DFT results

The (Cd(Ga)–N(P)) defect complex in zinc-blende GaP (defect charge -1, point group C3v) was studied in r²SCAN, where its ⟨d(N–Ga)⟩ (defect N, 3 neighbors, 64-site cell, 1 k-point) equals 1.994 Å and its total magnetic moment (spin contribution) equals 0 μ_B.